La3B2 in P-31m
functional: r2SCAN
remark: the magnetic order is undecided
site magnetic moment (max.): 0.06 μB
volume magnetization μ0M: 0.01 T
magnitude of the spin polarisation of the Fermi-level density of states: 4 %

Au2ZrTiO5 in P1
functional: r2SCAN+U
formation energy: -2.35 eV/atom

cesium copper oxide (Cs2CuO3) in Cmcm
functional: r2SCAN
average volume per atom: 22.2 A^3/atom

indium vanadate (InVO4) in Pnc2
functional: r2SCAN
mass per unit volume: 5.58 g/cc
energy relative to the most stable decomposition products: 60 meV per atom
cohesive energy Ec: 5.29 eV/atom
experiment: InVO4 (phase not stated): density 4.61 g/cm³ (crystalline phase)

sodium lithium strontium sulfide (NaLiSrS2) in P3m1
functional: AFQMC on cohesion (against r2SCAN+rVV10)
AFQMC correction to E_coh: -0.10 eV/atom

Cu3Fe3Sc5CrO15 in P31m
functional: r2SCAN+U+rVV10
E(trial's own order) − E(lowest order found, collinear or not): 11.3 meV per magnetic atom
energy gain of noncollinear order at fixed geometry: 14.1 meV per magnetic atom
stabilisation energy of non-collinear magnetic order with respect to the lowest-energy collinear order: 11.2 meV per magnetic atom
noncoplanar energy gain ΔE vs. the lowest collinear or coplanar spin arrangement: 0.0 meV per magnetic atom
energy gain of the most stable spin configuration, collinear or otherwise, over ferromagnetic alignment: 201 meV per magnetic atom

Tc4MoLa5LiKO18(210) surface in Pc
functional: r2SCAN
surface energy per unit area: 1.27 J m⁻²

niobium vanadium oxide (Nb2VO3) in P4/mmm, double counting: following, bands: pbesol, kelvin: 600
functional: PBEsol+DMFT at 600 K
magnetic-ion PDOS normalized to the total DOS at the poorer DMFT gap edge (0 when the gap is absent or determined by a wide band): 0.00 %